Computed values

crystal & symmetry & theory & result \\
\hline
SrTiF6 & P2/c & DFT (r2SCAN) & volume 14 Å^3/atom \\
ScIn5O4 & P4/nmm & DFT (r2SCAN) & mass density 5.76 g/cm³; energy relative to competing phases 98 meV/atom; atomization energy per atom 4.38 eV per atom; DOS(E$_{F}$) 0.14 per eV per atom \\
La$_{2}$AlCr$_{2}$N$_{5}$ (lanthanum aluminum chromium nitride) & Cmmm & DFT (r2SCAN) & E$_{form}$ -1.0 eV per atom \\
TaNb$_{2}$N$_{5}$ (tantalum niobium nitride) & C2/m & r2SCANh & calculated E$_{g}$ (direct) 2.35 eV; calculated band gap in the presence of spin-orbit coupling 2.22 eV; mass density 7.03 g/cm³; energy relative to competing phases 83 meV/atom \\